Within RPBE//rev-vdW-DF2, the dissociation of adsorbed Al(CH<sub>3</sub>CH(CH<sub>2</sub>)CH<sub>3</sub>)(acac) into adsorbed Al(CH<sub>3</sub>CH(CH<sub>2</sub>)CH<sub>3</sub>) and adsorbed acac on the Al/Rh-terminated RhAl(110) surface (acac: acetylacetonate) (remark: this method puts whole depositions too far uphill) is found to have a ΔE of reaction with adsorbates at infinite separation of 0.55 eV. The etch step *RhCl2 + *Cl → RhCl3(g) (the Rh is an adatom, and takes Cl from the terrace) on Rh(111) with a terrace Cl density of 6.0 per nm² (0.99 nm² cell) was studied in r2SCAN+rVV10 (remark: not checked against measurements; another form of the site takes a further ligand with no barrier; r2SCAN+rVV10's magnetism here may be an artefact; the open-shell product is less sure), where its energy change of reaction through to fully separated products equals 3.78 eV. the surface reaction CH<sub>2</sub>C(ads) → CH<sub>2</sub>(ads) + C(ads) on Ru/Si-terminated, CsCl-structured RuSi(110) was studied in optB88-vdW//rev-vdW-DF2 (remark: not checked against measurements), where its ΔE of reaction with adsorbates at infinite separation equals 1.31 eV. Within rev-vdW-DF2, the H-transfer step from adsorbed CH<sub>3</sub>CHCHC to the Ru(10-11) surface, CH<sub>3</sub>CHCHC* → CH<sub>2</sub>CHCHC* + H* (remark: not checked against measurements) is found to have a ΔE of reaction with adsorbates at infinite separation of -0.60 eV. Within RPBE//rev-vdW-DF2, the surface reaction NH_ads + O_ads → OH_ads + N_ads on W(110) (remark: not checked against measurements) is found to have a ΔE of reaction with adsorbates at infinite separation of 1.06 eV. The reaction Ge2H6(g) → GeH3* + GeH3* (dissociative adsorption; the two halves go to facing atoms of two dimer rows) at whichever two nearby dimer atoms give the lowest path (bare Si and bare Si) on clean Si(001)-(2×1) (2.36 nm² cell) was studied in r2SCAN+rVV10 (remark: not checked against measurements; a state with two lone dangling bonds may have a lower, spin-polarized form), where its energy of the product relative to the separated reactants equals -2.27 eV. The reaction MoO2Cl2 → MoO2Cl* + Cl* at a full inhibitor layer of butanoic acid (bound by nPrCOOH → C4H7O* + O* + ½ H2; 3.9 per nm²) on bare Mo(110) (1.54 nm² cell) was studied in r2SCAN+rVV10 (remark: not checked against measurements; the inhibitors move aside, over an unknown barrier), where its E(adsorbed products) − E(separated reactants) equals -1.45 eV. Within rev-vdW-DF2, the reaction SiH4* + Cl* → SiH3* + HCl* on Si-terminated C54-TiSi2(111) precovered with 7.3 Cl per nm² (1.36 nm² cell) (remark: not checked against measurements; the surface itself rearranges; the layer rearranges into a lower form than its reference; an adsorbed state may be short-lived; the layer has a lower arrangement that the search missed; may include a further rebuilding of the surface) is found to have a ΔE of reaction with adsorbates at infinite separation of 0.56 eV. the reaction SiHI2* → SiI2* + H* on Si-terminated ZrSi2(021) (axes c < a < b) was studied in optB88-vdW//rev-vdW-DF2 (remark: not checked against measurements), where its ΔE of reaction with adsorbates at infinite separation equals -0.35 eV. CH<sub>2</sub>NH<sub>2</sub>* dissociation into CH<sub>2</sub>* and NH<sub>2</sub>* on the Al-terminated θ-CuAl<sub>2</sub>(001) surface was studied in RPBE//rev-vdW-DF2 (remark: not checked against measurements), where its ΔE of reaction with adsorbates at infinite separation equals -1.21 eV. The reaction O-H* + RuO4 → O-RuO3(OH)* on (101) surface of α-cristobalite SiO<sub>2</sub> with 4.9 single Si-OH groups per nm² (1.63 nm² cell) was studied in r2SCAN+rVV10 (remark: not checked against measurements), where its E(adsorbed products) − E(separated reactants) equals 0.50 eV. Within optB88-vdW//rev-vdW-DF2, the reaction Ti(CH3CH(CH2)CH3)(N(CH3)2)2Cl* → Ti(N(CH3)2)2Cl* + CH3CH(CH2)CH3* on Al-terminated Al3Ti(110) (remark: this method puts whole depositions too far uphill) is found to have a ΔE of reaction with adsorbates at infinite separation of -0.44 eV.